Simulation summary

compound & space group & system & method & remark & result \\
\hline
AlInN2(110) [wurtzite (10-10)] with a SrO(100) overlayer, lattice match 2 & - & - & r2SCAN+rVV10 with HSE06 band edges & - & valence offset (film less substrate) -1.14 eV; conduction offset (film less substrate) 1.12 eV \\
Fm-3m Pt(100) on P4/nmm BiOF(001) & - & - & r2SCAN+rVV10 & this method failed a lab check: work of separation & work of separation 0.806 J/m² \\
LaSi2 on Ga2AsP(001) & - & - & r2SCAN with HSE06 band edges & this method failed a lab check: a barrier's change between two contacts on one III–V crystal; this method failed a lab check: a barrier's change between two nitrides or other such compounds on Si or Ge & electron barrier 0.985 eV; hole barrier 0.823 eV \\
PdSi(011) on Cu(100), lattice match 3 & - & - & r2SCAN+rVV10 & - & work of separation 2.85 J/m²; shortest distance across 2.17 Å; contact potential 0.266 eV \\
Fm-3m Pd(110) on R-3m SrNiF6(11-20) & - & - & r2SCAN+rVV10 with HSE06 band edges & this method failed a lab check: a barrier's change between two metals on one substrate & electron barrier 0.532 eV; hole barrier 3.30 eV \\
tetragonal Zr2Si & I4/mcm, No. 140 & partner: GaN(10-10), face: (1 0 0) & r2SCAN with HSE06's edges & - & Schottky barrier for electrons against GaN(10−10) by r2SCAN with HSE06's edges 0.72 eV; Schottky barrier for holes against GaN(10−10) by r2SCAN with HSE06's edges 2.48 eV \\
BaZrO3(100) with a Ca4As2O(001) overlayer & - & - & r2SCAN+rVV10 with HSE06 band edges & - & valence offset (film less substrate) 3.47 eV; conduction offset (film less substrate) 0.646 eV \\
YPd3(111) on WSe2(0001) & - & - & r2SCAN+rVV10 & - & shortest distance across 2.66 Å; interface dipole -0.0295 eV \\
Pm-3m HoMg(100) on R3c ZnSnO3(11-20) & - & - & r2SCAN+rVV10 with HSE06 band edges & this method failed a lab check: a barrier's change between two metals on one substrate; 4f levels left out & electron barrier -0.416 eV; hole barrier 3.56 eV \\
P-4m2 InGaAs2(001) [zincblende (100)] on P3121 Te(10-10) & - & - & r2SCAN+rVV10 & - & work of separation 0.710 J/m²; shortest distance across 2.66 Å; interface dipole -0.303 eV \\
InAlP (In fraction 0.625)–InAlP (In fraction 0.3125) heterointerface, pseudomorphic on GaAs(001) & - & - & HSE06 + SOC & - & electron barrier from the first layer into the second -0.258 eV; hole barrier from the first layer into the second 0.159 eV; computed first layer's gap 2.19 eV; computed second layer's gap 2.09 eV \\
P213 RuSi(110) on P42/mnm SnO2(100) & - & - & r2SCAN+rVV10 & - & work of separation 2.25 J/m²; shortest distance across 1.63 Å; interface dipole -0.697 eV \\